Ge4S2SeTe [Cm] by DFT (LDA) (remark: doubtful: it includes the strain energy of another functional's geometry) → energy relative to the Pm order with 22% unlike pairs 1.801 meV/atom
HfO8Si2Sn [P2/m], ordered, space group Pm, 67% unlike pairs by MACE-MPA-0 (machine-learned potential) (remark: doubtful: a label or description may not fit the structure that was computed) → energy relative to the Pm order with 22% unlike pairs -10.30 meV/atom
Ge4SSe2Te [Cm] by PBE+D2 (remark: doubtful: it includes the strain energy of another functional's geometry) → energy relative to the Pm order with 22% unlike pairs -0.235 meV/atom